DFT results

MoF6-treated amorphous HfO2 (6.7 OH/nm², bearing MoF5* and F*, with one O transferred from the surface to Mo in the optimized geometry), reaction MoOF5* + H2 → MoHF5(OH)*, 1.19 nm² cell, gas at 10 Pa
functional: transition-state theory on optB88-vdW//r2SCAN+rVV10
remark: not checked against measurements; one patch of a glass that a learned potential made; the precursor's own reaction is doubtful; the product can fall back, so it assumes a further step that takes 1 s; with estimated vibrations
log10 of net reaction events per site per second at 150 °C, disregarding competing reactions: -24.0
log10 of net reaction events per site per second at 250 °C, disregarding competing reactions: -21.3
log10 of net reaction events per site per second at 350 °C, disregarding competing reactions: -19.5
log10 of net reaction events per site per second at 450 °C, disregarding competing reactions: -18.2

amorphous In-Ga-Zn oxide (In:Ga:Zn = 1:3:2), Ga atom (bonded to 4 O; 3.66 Å from the defect) at an O vacancy holding one H (charge -1; as H on metal; the missing O was bonded to 1 Ga and 3 Zn; nearest metals Ga at 1.6 Å, Zn at 1.6 Å, Ga at 2.0 Å, Ga at 3.2 Å and Ga at 3.3 Å)
functional: DFT (r2SCAN)
remark: such values missed their lab check; a learned potential made the glass; it may ionize in a larger cell; metals trap two of the electrons, and in HSE06 such forms are almost never as stable as charge +1
⁷¹Ga C_Q: 14.1 MHz
electric field gradient asymmetry parameter: 0.56

Mg2Pb (space group Pnma), r2SCAN structure, axes b < a < c
functional: PBEsol + Boltzmann transport with a constant mean free path
remark: the same calculation in r2SCAN missed its lab check
apparent Hall density at T = 295 K based on the magnitude of the average R_H: 1.34 ×10²² cm⁻³
μ_H(295 K) per nm of mean free path: 1.99 cm²/(V s)

V_O near the a-Al2O3/a-InGaZnO4 interface, 2.4 Å into the amorphous InGaZnO4 from interface 1, total charge +1, reaction: H in the O vacancy → the vacancy + H on a nearby anion
functional: DFT (r2SCAN)
remark: one path at one site in one model; the reactants have a lower arrangement; the products have a lower arrangement; only H's modes are counted; not checked against measurements
ZPE correction to the forward barrier (H): -0.075 eV
ΔZPE of the forward barrier for D: -0.053 eV
change in reverse barrier height due to zero-point energy, H case: -0.184 eV
change in reverse barrier height due to zero-point energy, D case: -0.130 eV
ZPE(final state) − ZPE(initial state), H isotope: 0.109 eV
ZPE correction to ΔE_rxn with D in place of H: 0.077 eV